crystal	symmetry	case	lab value	method	result
PbNaSeF	P4/nmm, tetragonal	-	-	DD-r²SCANH	computed smallest valence-to-conduction band gap at the same k-point 2.867 eV
stannite ZnCu$_{2}$SiTe$_{4}$	-	-1.5% uniaxial deformation along [110]	unstrained ZnCu2SiTe4 (stannite, I-42m): band gap 1.47 eV (300 K, direct)	DFT-HSE06	computed smallest valence-to-conduction band gap at the same k-point 1.154 eV
Sn2ZrS6	-	sheet	-	DFT-HSE06	computed smallest valence-to-conduction band gap at the same k-point 2.319 eV
TiCaGe$_{2}$O$_{7}$	C2, monoclinic	+1% isotropic strain within the (001) plane	-	EV93	computed smallest valence-to-conduction band gap at the same k-point 3.307 eV
Sr2ZrTiO6	P21/c	on the lattice of Sr2ZrSnO6	-	DFT-HSE06	computed smallest valence-to-conduction band gap at the same k-point 4.033 eV
Pb2ZnS3	I4/mmm	-	-	DFT-r2SCAN	computed smallest valence-to-conduction band gap at the same k-point 1.369 eV
barium sulfide (BaS)	Pm-3m, cubic	at 1.5 GPa	BaS (NaCl structure, Fm-3m) at ambient pressure: smallest direct gap 3.94 eV (2 K, at X)	DD-r²SCANH	computed smallest valence-to-conduction band gap at the same k-point 2.823 eV
LaLiO$_{2}$	R-3m, rhombohedral	-	-	sX-LDA	computed smallest valence-to-conduction band gap at the same k-point 5.516 eV
Sn$_{4}$Se$_{3}$SC$_{4}$N$_{4}$F$_{4}$	Pm, monoclinic	+1.5% (001) biaxial strain, out-of-plane dimension fixed	-	B3PW91	computed smallest valence-to-conduction band gap at the same k-point 4.066 eV
C$_{17}$H$_{13}$F$_{3}$O$_{5}$S	P-1, triclinic	at 2 GPa	-	DD-r²SCANH	computed smallest valence-to-conduction band gap at the same k-point 3.437 eV
AgCa$_{2}$LiCl$_{6}$	R3, rhombohedral	at 0.5 GPa	-	DFT-HSE06	computed smallest valence-to-conduction band gap at the same k-point 5.322 eV; median optical excitation energy 10.84 eV
GaAlCu$_{2}$SSe$_{3}$	P1, triclinic	-	-	r²SCAN0	computed smallest valence-to-conduction band gap at the same k-point 2.903 eV
WMoO6	-	sheet, -1% biaxial strain in its plane	-	PBE0@PBE	computed smallest valence-to-conduction band gap at the same k-point 4.386 eV
tetragonal silicon disulfide	-	-	-	DFT-HSE06	computed smallest valence-to-conduction band gap at the same k-point 4.413 eV
TeSe3O	P1	+4.5% uniaxial strain along [010]	-	WC	computed smallest valence-to-conduction band gap at the same k-point 1.158 eV
Tl2SCl4Br2	I4/mmm	on the lattice of Cs2SCl4Br2	-	DD-RSH-CAM	computed smallest valence-to-conduction band gap at the same k-point 3.897 eV
CaSr$_{4}$Te$_{5}$	R-3m, rhombohedral	-	-	TM	computed smallest valence-to-conduction band gap at the same k-point 2.522 eV
Rb$_{2}$CsAsO$_{4}$	I-42m, tetragonal	-	-	HSEsol	computed smallest valence-to-conduction band gap at the same k-point 5.033 eV
PtZrS$_{4}$	P2/m, monoclinic	+0.5% uniaxial deformation along [001]	-	evGW0@r²SCAN	computed smallest valence-to-conduction band gap at the same k-point 1.955 eV
wolframite InTaO4	P2/c	-2% biaxial strain in the (010) plane	-	DD-RSH-CAM	computed smallest valence-to-conduction band gap at the same k-point 6.595 eV; median optical excitation energy 11.28 eV
GaHg$_{2}$NaS$_{4}$	I-42m, tetragonal	-	-	DFT-HSE06	computed smallest valence-to-conduction band gap at the same k-point 1.757 eV; m$_{h}$* (harmonic average over directions) 0.441 m_0
Zn$_{4}$Ba$_{2}$Si$_{3}$GeO$_{14}$	Pm, monoclinic	-	-	DD-PBE0	computed smallest valence-to-conduction band gap at the same k-point 6.631 eV
Bi$_{2}$UO$_{6}$	P-3m1, trigonal	+1% isotropic strain within the (0001) plane	-	DFT-r2SCAN	computed smallest valence-to-conduction band gap at the same k-point 2.048 eV
Zr$_{3}$HfO$_{8}$	R-3m, rhombohedral	-	-	GW (G₀W₀@r²SCAN)	computed smallest valence-to-conduction band gap at the same k-point 5.220 eV
SrCu6F8	R-3	-	-	DFT-r2SCAN	computed smallest valence-to-conduction band gap at the same k-point 0.641 eV
Cu2C2N2SeS	P3m1	-	-	r²SCAN50	computed smallest valence-to-conduction band gap at the same k-point 5.779 eV; median optical excitation energy 10.07 eV
CsKCa2Sb2	P4mm	on the lattice of CsKCa2Bi2	-	DD-RSH-CAM	computed smallest valence-to-conduction band gap at the same k-point 2.389 eV; median optical excitation energy 4.438 eV
BaMgAg2V2O8	P-3	-0.8% uniaxial strain along [0001]	-	PBE0	computed smallest valence-to-conduction band gap at the same k-point 5.419 eV
iron disilicide (FeSi$_{2}$)	Cmce, orthorhombic	at 2 GPa	FeSi2 (β, Cmce) at ambient pressure: smallest direct gap 0.89 eV (85 K, optical measurements)	OFR2	computed smallest valence-to-conduction band gap at the same k-point 0.937 eV
4H-SiC	P63mc	+1.5% shear strain between [1-100] and [11-20]	unstrained SiC (3C, F-43m): smallest direct gap 6.0 eV (298 K); unstrained SiC (4H, P63mc): hole mass 1 m_e (300 K)	DFT-HSE06	computed smallest valence-to-conduction band gap at the same k-point 4.351 eV; m$_{h}$* (harmonic average over directions) 0.684 m_0; strain energy E$_{s}$ 1.500 meV per atom; shear stress σ$_{s}$ 3.120 GPa
lead(II) sulfide (PbS)	P6$_{3}$mc, hexagonal	+2% isotropic strain within the (0001) plane	unstrained PbS (rocksalt, Fm-3m): smallest direct gap 0.41 eV (300 K)	rev-vdW-DF2	computed smallest valence-to-conduction band gap at the same k-point 0.192 eV
Ga$_{3}$In$_{3}$AsN$_{5}$	Pm, monoclinic	-	-	DFT-HSE06	computed smallest valence-to-conduction band gap at the same k-point 1.153 eV; m$_{h}$* (harmonic average over directions) 0.316 m_0